hybrid DFT (HSE06) gives Ni-site Pt in cubic WNi3 in Pm-3n (4.17% Pt) a mean density of states in a window of roughly ±0.4 eV centred on EF of 0.338 states/eV per atom.
optB88-vdW gives hexagonal LaZnSi in P63/mmc a mean density of states in a window of roughly ±0.4 eV centred on EF of 0.629 states/eV per atom.